- hafnium zirconate (Pc, monoclinic), oxygen vacancy (V(O)), polar orthorhombic phase, Hf and Zr in alternate (001) planes, charge +1, spin 1/2, on the O site with 1 Hf and 2 Zr at a mean 2.11 Å, about C1 symmetry, nucleus: Zr with 6 O at 2.10 to 2.22 Å, with the most spin: HSE06 hybrid DFT (remark: the isotropic part is numerically unsure by about 3 MHz; the isotropic part lacks core polarization) smallest-magnitude principal value of the ⁹¹Zr hyperfine tensor -106 MHz, A(⁹¹Zr) principal value (middle in magnitude) -109 MHz, largest-magnitude principal value of the ⁹¹Zr hyperfine tensor -152 MHz
- indium zinc oxide (amorphous, 1 In per 5 Zn), O atom (bonded to 4 Zn; 3.47 Å from the defect) at interstitial H (charge +1; as a hydroxyl; nearest metals Zn at 2.4 Å, Zn at 2.5 Å, Zn at 2.6 Å, Zn at 2.6 Å and Zn at 2.7 Å): r2SCAN meta-GGA (remark: such values missed their lab check; a learned potential made the glass; includes a lasting rearrangement of the glass; the sign means little, as η is near 1) oxygen-17 quadrupolar coupling C_Q -0.92 MHz, EFG tensor asymmetry 1
- perovskite modification of SrHfO3, +1% biaxial strain in the (001) film plane, Pnma symmetry, axes of the pseudocubic cell with a ≤ b: PBEsol on r²SCAN+rVV10 geometries (remark: not checked against measurements) average BEC of O along a -2.74 e, average Born effective charge of O along the b axis -2.74 e, mean Z*cc(O) -2.74 e
- dissociation of adsorbed AlHCl into adsorbed AlCl and H on W(110): optB88-vdW//rev-vdW-DF2 (remark: the same calculation in rev-vdW-DF2 missed its lab check; no saddle, as the path falls straight to the products) energy of the highest point on the proposed path relative to the adsorbed reactant 0.07 eV
- amorphous HfO2 sandwiched between two W(110) electrodes, Hf atom (bonded to 4 O at 2.00 to 2.04 Å and 1 W at 3.18 Å; 2.5 Å into the amorphous HfO2 from the electrode's outer plane) in a stack: PBEsol ΔSCF on r²SCAN geometries (remark: atoms' shifts narrowly missed their lab check; one small model of the interface; the stack has a lower, rebuilt form; a final state screened by an electron from the metal, up to 1 eV under the poorly screened one; the oxide's binding energies are probably too high) Fermi-referenced Hf 4f binding energy of the solid minus the vacuum-referenced value for HfF4 gas -9.26 eV
- CH3NC(CH)O* + O* → CH3NC(C)O* + OH* step on the (10-11) surface of Ru: RPBE//rev-vdW-DF2 activation barrier with respect to the separately adsorbed reactants 1.32 eV
- an O vacancy with added NH near the interface of amorphous Al2O3 on amorphous InGa3Zn2O8, 0.7 Å into the amorphous Al2O3 from interface 1: HISS (remark: one site in one model; a lower structure may be missing; includes a wider rearrangement of the stack; not checked against measurements) E_pass (N2 and H2 molecular references, < 0 if exothermic) at EF = E_midgap of amorphous InGa3Zn2O8 1.41 eV, E_pass for NH3 passivation with H2 evolution, negative if exothermic, EF = midgap of amorphous InGa3Zn2O8 2.64 eV
- low-density amorphous InGaZnO4 (4.75 g/cm³), Ga atom (bonded to 4 O at 1.83 to 1.88 Å), quenched sample no. 1, free of defects: r²SCAN with semicore states (remark: such values missed their lab check; a learned potential made the glass) C_Q(⁷¹Ga) -15.2 MHz
- AgPPd5 (P4/mmm, tetragonal): TASK (remark: not checked against measurements) Sharvin conductance per unit area through the (001) plane 0.577 ×10¹⁵ S/m², Sharvin conductance per unit area through the (100) plane 0.539 ×10¹⁵ S/m², Sharvin conductance per unit area through the (110) plane 0.576 ×10¹⁵ S/m², Sharvin conductance per unit area through the (101) plane 0.560 ×10¹⁵ S/m², Sharvin conductance per unit area through the (111) plane 0.570 ×10¹⁵ S/m², average Sharvin conductance per unit area over all plane orientations 0.565 ×10¹⁵ S/m²
- gas-phase reaction Ru(CO)3 → Ru(CO)2 + CO: a collision-limit estimate on PBE0-D3(BJ) (remark: not checked against measurements; a ground state's spin is unsure) upper bound on log10(k∞/s⁻¹) at 200 °C -1.8, upper bound on log10(k∞/s⁻¹) at 300 °C 1.6, upper bound on log10(k∞/s⁻¹) at 400 °C 3.9
- a-SiO2 slab with 4.1 surface OH per nm², reaction O-[C4H12NSi]* + Ru(EtCp)2 → O-Ru(EtCp)* + [C4H12NSi]EtCp (Ru(EtCp)2 = bis(ethylcyclopentadienyl)ruthenium) at a full inhibitor layer of bis(dimethylamino)dimethylsilane (bound by SiMe2(NMe2)2 + H* → SiC4H12N* + C2H7N; 2.1 per nm²), lateral cell area: 1.45 nm²: ωB97M-V//r²SCAN+rVV10 (remark: not checked against measurements; from a constrained structure, not a true saddle; one patch of a glass that a learned potential made; the slab has a lower form) TS energy relative to separated reactants 3.39 eV, ETS − EIS, with the adsorbed state as initial state (IS) 4.31 eV
- α-AlF3(01-12) at its fivefold site, ligand transfer F* + SiHCl(CH3)2 → Cl* + SiHF(CH3)2, which hands Cl to a top Al atom (originally bonded to 5 F), 1.92 nm² cell: transition-state theory on ωB97M-V//r²SCAN+rVV10 (remark: r2SCAN+rVV10 missed its lab check on barriers; the products lie above the transition state) log10 r (r in s⁻¹ per free site) from the gas phase at 1 Torr, 250 °C 4.1, log10 r (r in s⁻¹ per free site) from the gas phase at 1 Torr, 350 °C 3.5, log10 of the kinetic constant in s⁻¹ for the adsorbed molecule passing over the barrier at 150 °C 5.1, log10 of the kinetic constant in s⁻¹ for the adsorbed molecule passing over the barrier at 250 °C 6.4, log10 of the kinetic constant in s⁻¹ for the adsorbed molecule passing over the barrier at 350 °C 7.3
- beta-Si3N4 (P63/m), vacancy of N next to a vacancy of Si, on the N site with 3 Si neighbours at a mean 1.73 Å, net spin 3 μB at charge +2 and 2 μB at charge +1: HSE06 hybrid DFT (remark: the same atoms are lower as another defect; the spin is unsure; such values missed their lab check) reorganization energy in charge state +2, from the optimized geometry of charge state +1 0.75 eV, Huang–Rhys factor on the q = +2 potential energy surface, starting from the q = +1 structure 11, energy of the effective phonon mode at charge +2, 1D configuration coordinate for the +2/+1 transition 56 meV, reorganization energy in charge state +1, from the optimized geometry of charge state +2 0.71 eV, Huang–Rhys factor on the q = +1 potential energy surface, starting from the q = +2 structure 10, energy of the effective phonon mode at charge +1, 1D configuration coordinate for the +2/+1 transition 57 meV
- aqueous [Ge(H2O)3]²⁺ ion, trig. pyramidal, 2S + 1 = 1: B3LYP-D4/C-PCM with 12 explicit outer waters average Ge–OH₂ bond length 1.977 Å, nHB donated to outer-shell waters 6, count of accepted hydrogen bonds from outer-sphere water 0.00
- gaseous Si(NsBu2), name: (di-sec-butylamido)silicon: ωB97M-V without VV10//ωB97X-D3(BJ) molecular dipole moment 2.30 D
- surface reaction C2H2* → CHC* + H* on the Ni-terminated δ-Ni2Si(100) surface (axes b < a < c): rev-vdW-DF2 (remark: not checked against measurements) ΔE of reaction with adsorbates at infinite separation 0.55 eV